Simulation summary

| compound | space group | system | theory | remark | specific surface energy [J m⁻²] | experiment |
|---|---|---|---|---|---|---|
| bcc Ta(211) slab | - | - | r2SCAN | - | 2.94 | Ta (bcc, Im-3m): mean surface energy = 2.8 J/m² |
| BCuSSe(010) slab | Cc | - | r2SCAN | - | 0.27 | - |
| Sc3RhAl3Si2 | P-62m | (21-30) surface | r2SCAN | - | 1.63 | - |
| Ba5OS4 | I4 | (100) surface | r2SCAN | - | 0.45 | - |
| Y4Si3 | I-43d | (411) surface | r2SCAN | - | 1.43 | - |
| MgCdGe2P4 | I-4 | (110) surface | r2SCAN | - | 0.78 | - |
| Ni6PbY12(301) slab | Im-3 | - | r2SCAN | - | 1.26 | - |
| Hf3MnN(110) slab | Cmcm | - | r2SCAN | - | 2.11 | - |
| AlFe2Re(331) slab | Fm-3m | - | r2SCAN | - | 2.40 | - |
| Au3NiSc4(214) slab | P4/mmm | no spin | r2SCAN | - | 1.33 | - |
| Al3Fe2Si3(001) slab | P21/c | no spin | r2SCAN | - | 1.77 | - |
| Cr2Ge5Ti4(010) slab | Ibam | - | r2SCAN | - | 1.54 | - |
| NbO4Ru(100) slab | I41md | - | r2SCAN | - | 1.08 | - |
| OsSn | P213 | (210) surface | r2SCAN | may be polar | 1.19 | - |
| BMn2Sc(010) slab | Cmcm | - | r2SCAN | - | 1.92 | - |
| InPd2Sr(101) slab | Pnma | - | r2SCAN | - | 0.71 | - |
| CoPtTi(151) slab | Cmcm | - | r2SCAN | - | 2.16 | - |
| NdCo12B6 | R-3m | (13-41) surface | r2SCAN | - | 2.52 | - |
| LiORb(103) slab | Pnma | - | r2SCAN | - | 0.37 | - |
| B4Fe2Mn(112) slab | Immm | - | PBEsol | - | 2.26 | - |
| S3Ti2(001) slab | C2/m | - | r2SCAN | - | 0.64 | - |
| Ti3Zn2N | P4132 | (110) surface | PBEsol | - | 2.16 | - |
| AgKSe2(001) slab | Pmmm | - | r²SCAN+rVV10 | - | 0.31 | - |
| Pt3Ta(021) slab | Pmmn | - | r2SCAN | - | 2.21 | - |